Simulation summary

Al-doped GaAs (F-43m, 6.9×10²⁰ cm⁻³, 3.12% of Ga sites substituted), periodically doped with neutral impurities, r2SCAN cell parameters from before doping, excluding SOC
functional: LAK on r2SCAN geometries
remark: not checked against measurements
number of itinerant carriers in the host bands per dopant: 0.00

(Y, W) co-doped monoclinic HfO2 (P21/c) with 6.25% Y and 3.12% W on the cation sites, no applied stress, one SQS realization with cell contents Hf29Y2WO64
functional: HSE
remark: not checked against measurements
shortest axis of the pseudocubic unit cell: 5.141 Å
median of the three pseudocubic lattice parameters: 5.183 Å
longest pseudocubic lattice constant: 5.318 Å

reaction HCOOH* → COOH* + H* on Rh(211) precovered with 1.7 hfac per nm², 1.78 nm² cell, hfac: hexafluoroacetylacetonate
functional: r2SCAN+rVV10//rev-vdW-DF2
remark: the same calculation in rev-vdW-DF2 missed its lab check on clean surfaces' barriers; the layer has a lower arrangement that the search missed; the search may have missed a lower arrangement of the layer; the saddle is mainly another motion than the bond's breaking; the slab's lower magnetic state isn't used
activation energy from the adsorbed reactant: 0.50 eV
Ea of the reverse step, with the products adsorbed apart as the reference: 1.23 eV

clean β-Ga2O3 (010) surface, ordered monolayer of the carboxylic acid C5H10O2 (R-COOH → RCOO* + H*, R = butyl, H* on a surface anion), 1.46 × 10¹⁴ molecules/cm², 1 per cell
functional: optB88-vdW on rev-vdW-DF2 geometries
remark: not checked against measurements; the uncoated surface has a lower, rebuilt form
ΔE_rxn per molecule (vs uncoated surface + gas, negative if favourable): -3.63 eV

reaction Ni(CH2CHCH2)(Cp)* → Ni(cyclo[CCHCHCHCH])(CH2CHCH2)* + H* on Al/Ni-terminated NiAl(110) precovered with 0.6 Ni(Cp) per nm², simulation cell of 1.64 nm² in the surface plane
functional: harmonic transition-state theory on rev-vdW-DF2
remark: this method missed its lab check on clean surfaces' barriers; an adsorbate's ring lies on the surface, and has nearly left its metal; DFT didn't follow the whole path
lg(k_rev/s⁻¹) at 300 °C, site-normalised, unit coverages: -1.1

Sn [I41/amd], white-tin-type structure, in tension along [100], other stresses relaxed
functional: r²SCAN
strain energy at 1% tensile strain: 0.5 meV/atom
strain energy at 2.5% tensile strain: 3.0 meV/atom
strain energy at 3.8% tensile strain: 6.8 meV/atom
strain energy at 4.4% tensile strain: 9.3 meV/atom
strain energy at 4.7% tensile strain: 10.6 meV/atom

a-In-Zn-O (cation ratio In:Zn = 5:1), In atom (bonded to 5 O and 1 H; to 6 O without the defect; 1.97 Å from the defect) at an O vacancy holding one H (charge -1; as H on metal; the missing O was bonded to 4 In; nearest metals In at 2.0 Å, In at 2.2 Å, In at 2.3 Å, In at 2.4 Å and Zn at 3.3 Å)
functional: LAK on r2SCAN geometries
remark: such values missed their lab check, which had only other elements; a learned potential made the glass; it may ionize in a larger cell; metals trap two of the electrons, and in HSE06 such forms are almost never as stable as charge +1
indium-115 quadrupolar coupling C_Q: -106 MHz

isolated Ta atom adsorbed at the B-type ledge of Co(0001) (triangular microfacet geometry)
functional: transition-state theory on RPBE
remark: the same calculation in r2SCAN+rVV10 missed its lab check on barriers
Γ_hop per path on the terrace at 25 °C: 1.3e+08 s⁻¹
Γ_hop per path on the terrace at 100 °C: 9e+08 s⁻¹
Γ_hop per path on the terrace at 250 °C: 8.2e+09 s⁻¹
Γ_hop per path on the terrace at 400 °C: 2.8e+10 s⁻¹

α-cristobalite SiO2(101) with 4.9 NH2 per nm², band of the rock of CH3 bonded to C (mixed with the rock of CH3 bonded to N; rock of CH2 bonded to C and N; the highest in wavenumber of 3 such; one mode per cell) at the reacting site after the step N-H* + Hf(NEtMe)4 → N-Hf(NEtMe)3* + HNEtMe, 1.6 nm² cell
functional: r2SCAN+rVV10
remark: not checked against measurements; one of several forms of this termination; the product may have lower forms
out-of-plane IR intensity per cell: 12 km/mol

hydroxylated m-HfO2(-111) slab with 2.3 singly coordinated and 2.3 bridge-bonded OH groups per nm² of surface, C atom (bonded to 3 H and N; one of 6 alike) of intact adsorbed Al(NMe2)3, θ = 0.76 nm⁻²
functional: PBEsol ΔSCF on r2SCAN+rVV10 geometries
remark: not checked against measurements
Eb(C 1s) − Eb(1s of C bonded to 3 H and N in gaseous Al(NMe2)3): -1.37 eV

amorphous 2:1:2 indium-gallium-zinc oxide, In atom (bonded to 6 O at 2.07 to 2.30 Å), quenched structure 7, no defects
functional: r²SCAN
remark: such values missed their lab check, which had only other elements; a learned potential made the glass
indium-115 quadrupolar coupling C_Q: -134 MHz
η (EFG): 0.84

second transition state (TS2) in the mechanism by which H3PO4 cleaves the Hf–O bond of Hf(OH)3-OHf(OH)3 (a cluster representing HfO2) in water, 1 further explicit water, etchant at 1 mol/L, a path on which the metal first binds the new group; at this point: H transfer
functional: ωB97M-V/SMD//B3LYP-D4
Hf–O(leaving group) Wiberg bond index: 0.60
intrinsic atomic orbital partial charge on the central hafnium atom: 1.84 e
intrinsic atomic orbital (IAO) charge of the departing oxygen: -0.83 e